Relaxed structures from a DFT study of these cases:
- a Ga vacancy with added H near the interface of amorphous HfO2 on amorphous InGaZnO4
- a Ga vacancy near the interface of amorphous HfO2 on amorphous InGaZnO4

They can include metastable forms and reference structures, such as a clean host or a free molecule. Learned potentials proposed many of the starting structures, and made any amorphous part.

A periodic cell (Ga19HHf40In20O160Zn20, charge -1, net moment 1 μB), relaxed in HSE06:
260
Lattice="11 0 0 0 11 0 0 0 26.3517" pbc="T T T"
O 7.931 1.09 0.048
O 6.06 8.422 0.105
In 1.714 9.329 0.244
O 4.349 5.742 0.425
O 5.197 0.105 0.489
Ga 0.84 4.323 0.712
O 3.429 8.293 0.662
In 9.617 2.081 0.935
O 10.38 5.601 0.868
Zn 5.215 2.043 1.019
O 0.184 7.968 1.126
O 7.673 9.802 1.503
Zn 6.952 7.449 1.567
O 7.177 5.393 1.668
In 4.849 9.566 1.806
In 1.886 1.028 1.92
In 9.697 9.51 1.873
O 0.737 10.289 1.863
O 0.727 2.813 1.976
O 1.827 5.353 1.979
Zn 7.264 0.604 2.05
O 3.631 2.152 2.224
Ga 8.991 5.497 2.206
In 3.621 6.61 2.187
O 8.753 7.432 2.309
O 6.597 2.412 2.391
Ga 0.639 6.759 2.462
O 9.231 3.662 2.636
O 9.246 0.873 2.691
O 5.343 7.742 2.769
O 3.207 10.436 2.817
Zn 2.956 3.789 2.911
Zn 6.196 4.213 2.943
O 1.975 7.82 3.106
O 5.853 10.833 3.395
O 4.496 4.91 3.474
O 10.45 5.921 3.623
Ga 1.644 9.612 3.575
Zn 4.236 0.917 3.718
In 0.09 3.841 3.793
Zn 8.15 2.441 3.855
O 10.269 9.273 3.929
O 1.211 0.589 4.103
O 7.629 5.973 4.528
In 9.082 7.579 4.518
In 10.18 0.348 4.608
O 1.979 4.018 4.581
In 5.763 7.175 4.742
Ga 6.822 10.367 4.859
O 6.755 3.273 5.025
O 3.66 6.853 4.96
O 7.255 8.632 4.979
O 10.192 2.632 5.191
O 8.16 0.648 5.255
O 3.727 1.679 5.405
O 2.069 9.432 5.427
In 3.602 4.861 5.566
Ga 7.229 4.808 5.898
In 2.007 0.592 6.103
Zn 5.419 2.14 6.072
Ga 2.992 8.026 6.16
O 5.947 0.07 6.333
O 5.618 5.624 6.314
O 9.888 7.473 6.457
O 10.946 10.723 6.495
O 4.732 8.473 6.753
Zn 0.348 8.772 6.776
Ga 10.607 3.032 6.948
Ga 7.714 0.941 7.112
O 0.042 4.747 7.425
O 8.304 4.872 7.392
O 1.782 7.415 7.374
Ga 4.851 10.141 7.508
O 0.974 1.9 7.594
O 3.261 4.521 7.573
Ga 9.728 6.072 7.593
O 6.467 2.239 7.696
O 3.103 10.707 7.742
O 9.175 2.143 7.772
Zn 5.566 6.97 7.755
Zn 1.706 5.604 8.116
O 8.443 10.548 8.071
In 10.366 0.362 8.443
O 7.197 7.282 8.716
O 0.546 9.512 8.813
In 7.777 3.456 8.939
O 5.763 10.432 9.037
Zn 2.01 2.256 9.145
Ga 4.174 4.545 9.281
O 4.488 6.441 9.258
O 10.218 6.649 9.328
In 7.56 9.19 9.334
Ga 2.315 9.987 9.298
Zn 5.471 1.4 9.45
O 3.905 2.683 9.516
O 6.078 4.493 10.007
Ga 10.871 8.29 10.047
O 3.622 8.926 10.007
O 2.361 5.419 10.112
O 2.021 0.441 10.325
O 7.133 1.979 10.294
O 10.009 0.876 10.394
Ga 3.143 7.152 10.539
O 9.01 3.987 10.569
In 6.321 6.615 10.591
O 9.283 8.988 10.667
Ga 9.582 5.72 10.821
O 1.366 2.777 10.914
O 1.388 7.971 11.027
O 6.417 8.757 11.061
Ga 4.898 9.844 11.11
O 4.951 0.674 11.262
In 8.274 0.714 11.426
Zn 0.521 0.682 11.608
In 3.317 1.847 11.563
Ga 1.688 4.409 11.645
Zn 6.724 3.389 11.702
O 8.144 6.431 11.669
O 10.98 5.223 11.918
O 4.504 6.73 11.859
O 3.525 3.933 12.086
In 9.77 3.3 12.475
In 8.809 8.671 12.745
O 10.954 10.044 12.739
O 4.31 9.451 12.83
O 7.911 2.233 12.881
Ga 4.465 5.236 12.89
Zn 1.075 8.439 12.944
O 7.748 10.543 12.983
O 10.814 1.722 13.146
O 6.193 4.578 13.169
O 2.606 1.014 13.322
O 10.404 7.452 13.41
O 2.101 6.747 13.502
O 1.296 4.03 13.605
Zn 5.708 8.462 13.554
H 10.928 10.482 13.603
Zn 7.798 5.904 13.72
O 7.374 7.763 13.884
O 9.41 4.652 14.015
Hf 0.218 5.772 14.154
Zn 3.325 10.37 14.15
Hf 1.372 2.148 14.44
Hf 7.391 0.911 14.619
O 4.267 5.512 14.727
O 1.971 8.816 14.71
O 5.615 2.268 15.091
Hf 3.096 7.171 15.349
Hf 5.71 4.241 15.382
O 4.826 8.221 15.365
O 0.688 0.337 15.518
O 8.783 10.836 15.458
O 8.433 2.38 15.634
O 7.372 5.222 15.678
O 5.996 10.838 15.736
O 1.681 5.728 15.837
O 2.846 2.59 15.865
O 0.061 2.813 15.905
O 10.217 6.001 15.946
O 3.3 10.729 16.063
Hf 9.212 4.228 16.18
Hf 9.957 1.069 16.425
Hf 4.5 1.263 16.526
Hf 1.32 9.79 16.715
Hf 5.917 9.058 16.834
O 7.549 7.982 16.943
O 10.85 8.258 17.117
O 2.459 7.901 17.169
O 5.417 4.31 17.329
Hf 0.618 6.41 17.437
Hf 1.76 3.332 17.483
O 10.908 4.333 17.662
O 10.489 10.589 17.768
O 5.13 7.431 17.933
O 5.852 1.486 18.041
O 8.325 4.576 17.958
Hf 6.783 6.093 18.119
Hf 9.075 8.734 18.11
O 9.367 1.933 18.221
O 3.483 2.289 18.273
O 2.239 10.292 18.375
O 5.096 9.947 18.54
O 7.928 10.343 18.52
O 2.122 5.138 18.555
O 1.05 2.015 18.731
Hf 3.558 8.52 19.018
Hf 5.235 3.231 19.14
O 8.159 7.166 19.2
Hf 9.832 3.71 19.262
O 10.613 6.159 19.316
Hf 9.706 0.391 19.582
Hf 6.326 0.265 19.733
Hf 2.573 0.86 19.698
O 5.861 5.294 19.689
O 1.693 7.774 19.705
O 10.01 9.011 19.937
O 6.851 2.516 20.173
O 4.574 1.282 20.386
Hf 1.38 5.754 20.358
O 8.667 4.739 20.52
O 0.54 0.174 20.613
O 3.011 9.931 20.625
O 9.73 2.155 20.697
O 0.405 4.037 20.736
O 4.283 7.607 20.665
O 4.189 3.835 20.789
O 8.132 0.147 20.872
Hf 9.267 6.643 20.894
Hf 0.813 9.128 21.023
O 2.284 2.005 21.41
O 6.006 9.93 21.445
Hf 4.678 5.729 21.572
Hf 7.531 3.573 21.734
O 0.161 7.026 21.742
Hf 0.379 2.228 21.85
O 7.947 7.816 21.86
O 2.553 5.93 21.969
Hf 4.14 2.34 22.32
O 6.508 5.23 22.278
Hf 4.202 9.234 22.252
Hf 7.924 9.768 22.355
O 2.09 8.688 22.601
O 10.092 9.548 22.565
O 8.932 5.602 22.845
O 4.059 0.238 22.853
O 6.184 2.442 22.896
O 5.094 7.4 23.092
O 8.774 2.853 23.174
O 4.152 4.287 23.209
O 0.608 0.812 23.45
Hf 1.538 6.96 23.421
O 0.419 3.38 23.521
Hf 7.245 6.738 23.561
O 8.527 0.12 23.991
O 7.256 8.787 24.092
O 3.258 2.119 24.307
Hf 9.701 4.404 24.298
Hf 10.414 10.404 24.357
Hf 7.385 1.967 24.524
O 3.98 9.283 24.505
O 6.136 0.331 24.598
O 0.096 6.017 24.571
O 2.953 6.351 24.686
Hf 4.139 0.251 24.878
O 5.889 5.869 24.893
O 0.628 8.633 24.892
Hf 1.201 2.059 24.99
Hf 3.968 4.366 25.169
O 8.496 6.411 25.233
Hf 4.575 7.432 25.309
O 8.173 3.658 25.453
O 5.507 3.12 25.79
Hf 10.165 7.272 25.839
Hf 7.295 10.026 25.775
O 10.826 0.778 25.92
O 10.695 3.315 25.927
O 9.313 9.25 25.874
O 2.22 3.701 25.994
O 2.395 0.376 26.13
Zn 6.787 4.769 26.234

A periodic cell (Ga19HHf40In20O160Zn20, charge -1, net moment 1 μB), relaxed in HSE06:
260
Lattice="11 0 0 0 11 0 0 0 26.3517" pbc="T T T"
O 7.946 1.088 0.057
O 6.075 8.416 0.105
In 1.731 9.318 0.244
O 4.365 5.737 0.428
O 5.22 0.101 0.486
Ga 0.848 4.326 0.7
O 3.451 8.289 0.665
In 9.639 2.07 0.94
O 10.385 5.594 0.862
Zn 5.246 2.036 1.021
O 0.205 7.96 1.13
O 7.689 9.797 1.507
Zn 6.99 7.466 1.566
O 7.2 5.4 1.677
In 4.873 9.57 1.806
In 1.905 1.036 1.899
In 9.716 9.505 1.884
O 0.76 10.285 1.869
O 0.745 2.821 1.967
O 1.845 5.364 1.959
Zn 7.296 0.604 2.059
O 3.648 2.164 2.202
Ga 9.014 5.508 2.222
In 3.646 6.619 2.185
O 8.781 7.439 2.322
O 6.609 2.401 2.421
Ga 0.67 6.765 2.47
O 9.248 3.666 2.639
O 9.275 0.863 2.694
O 5.376 7.748 2.758
O 3.232 10.466 2.792
Zn 2.961 3.797 2.878
Zn 6.229 4.21 2.945
O 2.005 7.828 3.114
O 5.878 10.831 3.4
O 4.52 4.907 3.452
O 10.481 5.93 3.629
Ga 1.68 9.631 3.558
Zn 4.274 0.943 3.7
In 0.11 3.841 3.785
Zn 8.189 2.453 3.878
O 10.303 9.279 3.939
O 1.217 0.644 4.088
O 7.69 5.996 4.544
In 10.212 0.341 4.624
O 1.998 4.052 4.555
In 9.143 7.59 4.558
In 5.824 7.203 4.718
O 3.716 6.884 4.937
Ga 6.859 10.393 4.864
O 6.801 3.312 5.044
O 7.307 8.66 4.987
O 10.19 2.676 5.204
O 8.201 0.682 5.255
O 3.769 1.739 5.374
O 2.174 9.524 5.374
In 3.656 4.88 5.497
Ga 7.283 4.843 5.924
In 2.044 0.645 6.064
Zn 5.454 2.188 6.069
Ga 3.031 8.091 6.097
O 5.99 0.133 6.322
O 5.661 5.663 6.296
O 9.901 7.509 6.521
O 0.007 10.714 6.52
O 4.767 8.557 6.696
Ga 10.614 3.109 6.949
Zn 0.349 8.785 6.927
Ga 7.738 1 7.111
O 1.834 7.484 7.33
O 8.319 4.923 7.446
O 0.996 1.966 7.541
O 3.29 4.513 7.489
O 0.033 4.816 7.479
Ga 4.882 10.207 7.487
O 6.484 2.282 7.721
Ga 9.714 6.162 7.729
Zn 5.622 7.07 7.667
O 3.145 10.794 7.707
O 9.198 2.204 7.79
Zn 1.736 5.653 7.997
O 8.482 10.606 8.047
In 10.4 0.417 8.436
O 7.197 7.368 8.701
O 0.581 9.597 8.941
In 7.812 3.496 8.98
O 5.799 10.49 9.017
Zn 2.066 2.39 9.052
Ga 4.238 4.632 9.143
O 4.479 6.553 9.124
In 7.571 9.268 9.309
Ga 2.357 10.131 9.276
O 10.138 6.76 9.444
Zn 5.513 1.449 9.465
O 3.944 2.803 9.572
O 6.072 4.579 9.9
O 2.444 5.404 9.951
O 3.635 9.044 9.989
O 2.133 0.647 10.229
O 7.156 2.024 10.342
O 10.021 0.933 10.388
Ga 3.147 7.231 10.378
Ga 10.954 8.583 10.429
In 6.253 6.665 10.517
O 9.192 9.141 10.722
O 1.255 2.916 10.775
O 8.884 4.039 10.76
Ga 9.501 5.773 10.861
O 1.467 7.745 10.995
O 6.418 8.826 11.094
Ga 4.877 9.91 11.153
O 4.964 0.736 11.266
Ga 1.562 4.594 11.376
In 8.323 0.752 11.466
Zn 0.61 0.949 11.491
In 3.348 1.975 11.514
Zn 6.841 3.453 11.735
O 8.029 6.527 11.661
O 4.432 6.712 11.731
O 0.436 9.912 11.94
O 10.953 5.335 11.956
O 3.042 3.978 12.427
H 1.79 7.276 12.567
In 8.338 8.541 12.592
In 9.832 3.344 12.759
O 4.195 9.51 12.833
O 7.985 2.249 12.938
Ga 4.233 5.3 12.852
O 5.922 4.504 13.094
O 7.78 10.595 13.06
O 0.015 1.716 13.171
O 2.724 1.18 13.307
O 1.963 6.686 13.342
O 10.178 7.822 13.45
Zn 7.389 5.835 13.719
Zn 5.457 8.481 13.67
O 9.13 4.92 13.93
O 7.068 7.692 13.936
Zn 0.178 9.432 13.879
O 0.638 4.08 14.049
Hf 0.022 6.044 14.113
Zn 3.201 10.457 14.15
Hf 1.605 2.421 14.404
Hf 7.384 0.958 14.657
O 4.173 5.713 14.661
O 1.893 8.944 14.785
O 5.78 2.295 15.161
Hf 2.943 7.309 15.248
O 0.184 10.698 15.339
O 8.796 2.44 15.491
Hf 5.266 4.205 15.476
O 4.665 8.356 15.475
O 7.034 5.154 15.698
O 1.501 5.961 15.683
O 5.869 10.838 15.705
O 3.254 3.03 15.769
O 8.517 10.868 15.754
O 10.03 6.105 15.947
O 3.06 0.04 16.017
Hf 8.935 4.404 16.076
O 0.777 2.088 16.17
Hf 9.984 0.982 16.435
Hf 4.547 1.264 16.531
Hf 1.293 9.724 16.767
Hf 5.913 9.074 16.865
O 7.539 7.989 16.953
O 2.435 7.913 17.178
O 10.812 8.226 17.199
O 10.848 4.188 17.363
O 5.265 4.303 17.431
Hf 0.523 6.343 17.387
Hf 1.806 3.242 17.543
O 8.254 4.594 17.928
O 10.506 10.588 17.889
O 5.121 7.449 17.964
O 5.872 1.475 18.072
Hf 6.693 6.083 18.146
O 9.383 1.926 18.212
O 3.45 2.153 18.241
Hf 9.04 8.712 18.161
O 2.262 10.3 18.403
O 2.024 5.114 18.473
O 5.085 9.962 18.54
O 7.924 10.332 18.624
O 1.054 2.162 18.992
Hf 3.528 8.528 19.031
Hf 5.214 3.187 19.195
Hf 9.883 3.748 19.182
O 10.579 5.992 19.248
O 8.103 7.133 19.197
Hf 9.659 0.46 19.605
O 5.821 5.274 19.73
O 1.668 7.756 19.714
Hf 6.325 0.255 19.785
Hf 2.558 0.833 19.754
O 9.972 8.771 20.006
O 6.837 2.497 20.204
Hf 1.386 5.749 20.345
O 4.558 1.281 20.403
O 8.66 4.726 20.448
O 0.472 0.131 20.627
O 9.686 2.231 20.688
O 4.264 7.595 20.671
O 3.003 9.917 20.657
O 4.12 3.814 20.79
O 0.398 4.069 20.777
O 8.133 0.165 20.946
Hf 9.259 6.637 20.86
Hf 0.761 9.089 21.052
O 6.008 9.9 21.449
O 2.282 1.947 21.497
Hf 4.686 5.707 21.581
Hf 7.616 3.556 21.729
O 0.166 6.956 21.721
Hf 0.369 2.257 21.837
O 7.944 7.779 21.871
O 2.56 5.896 21.958
Hf 4.15 2.33 22.346
O 6.52 5.188 22.275
Hf 4.196 9.208 22.262
Hf 7.929 9.733 22.378
O 2.075 8.65 22.605
O 10.098 9.499 22.584
O 8.931 5.53 22.807
O 4.081 0.218 22.862
O 6.216 2.438 22.896
O 5.101 7.37 23.087
O 8.821 2.808 23.196
O 4.169 4.272 23.218
O 0.582 0.813 23.449
Hf 1.552 6.913 23.413
O 0.447 3.383 23.521
Hf 7.254 6.695 23.55
O 8.536 0.081 24.012
O 7.256 8.757 24.101
O 3.282 2.104 24.326
Hf 9.712 4.396 24.303
Hf 10.429 10.391 24.369
Hf 7.399 1.958 24.522
O 3.988 9.261 24.501
O 6.153 0.318 24.597
O 0.109 6.003 24.572
O 2.97 6.336 24.684
Hf 4.157 0.232 24.882
O 5.903 5.855 24.9
O 0.638 8.621 24.902
Hf 1.21 2.048 24.977
Hf 3.984 4.355 25.179
O 8.528 6.386 25.199
Hf 4.595 7.419 25.312
O 8.176 3.657 25.445
O 5.526 3.117 25.799
Hf 10.182 7.264 25.842
Hf 7.313 10.018 25.775
O 10.848 0.762 25.932
O 10.704 3.299 25.922
O 9.324 9.232 25.886
O 2.228 3.697 25.987
O 2.41 0.358 26.125
Zn 6.803 4.762 26.247

A periodic cell (Ga19HHf40In20O160Zn20, charge -2), relaxed in HSE06:
260
Lattice="11 0 0 0 11 0 0 0 26.3517" pbc="T T T"
O 7.92 1.093 0.052
O 6.057 8.421 0.107
In 1.717 9.327 0.24
O 4.36 5.738 0.423
O 5.197 0.103 0.483
Ga 0.845 4.325 0.709
O 3.43 8.289 0.659
In 9.606 2.09 0.927
O 10.382 5.602 0.872
Zn 5.22 2.041 1.013
O 0.184 7.968 1.125
O 7.669 9.803 1.505
Zn 6.953 7.449 1.567
O 7.177 5.392 1.673
In 4.851 9.564 1.801
In 1.883 1.03 1.913
In 9.696 9.514 1.869
O 0.738 10.289 1.859
O 0.732 2.82 1.978
O 1.832 5.358 1.971
Zn 7.265 0.605 2.055
O 3.632 2.151 2.217
Ga 8.992 5.498 2.207
In 3.627 6.608 2.181
O 8.754 7.432 2.307
O 6.596 2.412 2.389
Ga 0.641 6.759 2.459
O 9.229 3.661 2.637
O 9.248 0.874 2.687
O 5.345 7.743 2.77
O 3.207 10.437 2.808
Zn 2.955 3.788 2.905
Zn 6.199 4.211 2.954
O 1.976 7.822 3.103
O 5.85 10.834 3.394
O 4.494 4.908 3.47
O 10.452 5.92 3.622
Ga 1.647 9.614 3.573
Zn 4.232 0.917 3.716
In 0.089 3.838 3.796
Zn 8.153 2.438 3.864
O 10.266 9.274 3.923
O 1.211 0.59 4.101
O 7.631 5.973 4.525
In 9.083 7.58 4.516
In 10.179 0.345 4.61
O 1.979 4.023 4.571
In 5.764 7.182 4.747
Ga 6.817 10.37 4.862
O 6.748 3.279 5.016
O 3.662 6.857 4.953
O 7.258 8.636 4.971
O 10.185 2.628 5.191
O 8.157 0.648 5.256
O 3.724 1.678 5.402
O 2.082 9.437 5.42
In 3.6 4.867 5.562
Ga 7.228 4.809 5.898
In 2.008 0.585 6.11
Zn 5.414 2.138 6.08
Ga 2.996 8.029 6.159
O 5.938 0.069 6.332
O 5.621 5.634 6.31
O 9.887 7.465 6.45
O 10.948 10.714 6.489
O 4.737 8.476 6.747
Zn 0.345 8.762 6.789
Ga 10.598 3.023 6.954
Ga 7.706 0.929 7.125
O 0.046 4.742 7.406
O 8.307 4.864 7.385
O 1.779 7.404 7.355
Ga 4.85 10.139 7.524
O 0.97 1.894 7.594
O 3.262 4.514 7.559
Ga 9.729 6.064 7.589
O 6.469 2.24 7.693
O 3.095 10.695 7.748
O 9.171 2.128 7.774
Zn 5.575 6.977 7.762
Zn 1.708 5.597 8.119
O 8.443 10.528 8.064
In 10.362 0.347 8.443
O 7.2 7.292 8.723
O 0.532 9.495 8.804
In 7.77 3.459 8.951
O 5.782 10.454 9.031
Zn 1.986 2.248 9.164
O 4.477 6.444 9.24
Ga 4.166 4.546 9.279
O 10.219 6.635 9.318
Ga 2.3 9.97 9.311
In 7.568 9.194 9.371
Zn 5.45 1.407 9.465
O 3.886 2.683 9.518
O 6.069 4.493 9.983
O 3.635 8.929 9.991
O 2.371 5.402 10.097
Ga 10.867 8.272 10.056
O 1.984 0.427 10.326
O 7.099 2.005 10.314
O 9.998 0.829 10.395
O 9.086 3.938 10.522
Ga 3.143 7.149 10.538
In 6.31 6.612 10.6
O 9.284 8.948 10.695
Ga 9.581 5.69 10.805
O 1.36 2.779 10.926
O 1.411 7.979 10.989
O 6.396 8.761 11.063
Ga 4.879 9.841 11.127
O 4.915 0.67 11.26
In 8.268 0.773 11.442
Zn 0.496 0.623 11.63
In 3.29 1.848 11.583
O 8.108 6.315 11.644
Zn 6.7 3.436 11.728
Ga 1.699 4.419 11.657
O 4.508 6.727 11.837
O 10.993 5.225 11.899
O 3.511 3.932 12.117
In 9.821 3.309 12.486
In 8.922 8.775 12.832
O 4.307 9.44 12.844
O 10.924 9.999 12.78
O 7.91 2.287 12.888
Ga 4.372 5.287 12.94
Zn 1.135 8.352 12.963
O 7.746 10.587 12.989
O 10.768 1.66 13.148
O 6.145 4.62 13.172
O 2.574 0.969 13.316
O 10.414 7.418 13.4
O 2.151 6.613 13.469
Zn 5.749 8.484 13.542
O 1.222 3.938 13.587
H 10.955 10.445 13.64
Zn 7.856 5.941 13.691
O 7.428 7.805 13.845
O 9.428 4.658 14.013
Hf 0.303 5.765 14.124
Zn 3.291 10.327 14.178
Hf 1.347 2.101 14.441
Hf 7.4 0.942 14.625
O 4.303 5.515 14.785
O 1.924 8.872 14.802
O 5.63 2.28 15.067
Hf 5.768 4.26 15.35
Hf 3.055 7.161 15.271
O 4.81 8.22 15.332
O 0.676 0.338 15.548
O 8.792 10.85 15.461
O 8.433 2.4 15.654
O 7.407 5.272 15.676
O 6.019 10.856 15.74
O 2.833 2.58 15.846
O 0.052 2.807 15.91
O 1.715 5.691 15.857
O 10.272 6.014 15.93
O 3.346 10.753 16.09
Hf 9.249 4.258 16.16
Hf 9.953 1.077 16.451
Hf 4.512 1.292 16.511
Hf 1.342 9.761 16.68
Hf 5.878 9.064 16.8
O 7.541 8.042 16.93
O 10.848 8.267 17.136
O 2.457 7.865 17.17
O 5.464 4.303 17.316
Hf 0.648 6.423 17.431
Hf 1.769 3.338 17.462
O 10.928 4.339 17.655
O 10.453 10.592 17.807
O 8.352 4.604 17.948
O 5.131 7.431 17.925
O 5.857 1.484 18.045
Hf 6.777 6.098 18.093
Hf 9.075 8.759 18.106
O 9.368 1.967 18.238
O 3.495 2.306 18.26
O 2.255 10.268 18.37
O 2.141 5.128 18.568
O 5.106 9.935 18.55
O 7.947 10.379 18.569
O 1.067 2.003 18.709
Hf 3.553 8.512 18.997
Hf 5.243 3.24 19.122
O 8.155 7.172 19.17
Hf 9.835 3.762 19.258
O 10.622 6.127 19.317
Hf 9.673 0.435 19.585
Hf 6.316 0.262 19.731
Hf 2.57 0.854 19.67
O 5.861 5.301 19.676
O 1.691 7.764 19.705
O 9.996 8.906 19.969
O 6.85 2.526 20.169
O 4.567 1.279 20.38
Hf 1.391 5.745 20.355
O 8.667 4.778 20.526
O 0.507 0.17 20.607
O 2.993 9.927 20.628
O 9.709 2.198 20.709
O 0.425 4.028 20.74
O 4.279 7.608 20.661
O 4.192 3.836 20.78
O 8.123 0.17 20.907
Hf 9.274 6.7 20.864
Hf 0.813 9.12 21.013
O 2.281 1.988 21.399
O 5.999 9.927 21.45
Hf 4.686 5.729 21.556
Hf 7.548 3.574 21.719
O 0.169 7.02 21.749
Hf 0.378 2.228 21.84
O 7.926 7.824 21.858
O 2.562 5.929 21.971
Hf 4.194 9.23 22.238
Hf 4.138 2.337 22.301
O 6.511 5.226 22.273
Hf 7.913 9.775 22.364
O 2.082 8.687 22.604
O 10.075 9.545 22.576
O 4.055 0.235 22.848
O 6.185 2.443 22.887
O 8.938 5.618 22.856
O 5.092 7.398 23.09
O 8.765 2.861 23.188
O 4.153 4.282 23.202
O 0.604 0.811 23.45
Hf 1.538 6.955 23.413
O 0.415 3.378 23.517
Hf 7.25 6.734 23.552
O 8.52 0.123 24.006
O 7.254 8.784 24.102
O 3.255 2.119 24.3
Hf 9.698 4.41 24.296
Hf 10.409 10.406 24.358
Hf 7.369 1.98 24.525
O 3.977 9.281 24.503
O 6.131 0.333 24.593
O 0.101 6.017 24.579
O 2.956 6.346 24.687
Hf 4.135 0.25 24.867
O 5.89 5.864 24.886
O 0.624 8.637 24.895
Hf 1.198 2.061 24.984
Hf 3.971 4.364 25.158
O 8.493 6.413 25.243
Hf 4.578 7.43 25.298
O 8.179 3.659 25.469
O 5.515 3.112 25.777
Hf 10.165 7.273 25.84
Hf 7.291 10.032 25.775
O 10.823 0.786 25.924
O 10.699 3.32 25.927
O 9.312 9.254 25.884
O 2.225 3.7 25.991
O 2.393 0.375 26.126
Zn 6.789 4.778 26.235
